Calculations on an N dangling bond (backed by two Ga and one Al) with Se in place of the N near the interface of Al2O3 on Al0.25Ga0.75N(0001) (1.3 Å deep in Al0.25Ga0.75N, interface 2, N-face (000-1) Al0.25Ga0.75N/Al2O3) with DFT-HSE06 (remark: one site in one model; not checked against measurements) yield a passivation reaction energy (negative if exothermic) exchanging atoms with trigonal Se and N2 molecules (Fermi level at mid-gap of Al0.25Ga0.75N) of -0.83 eV.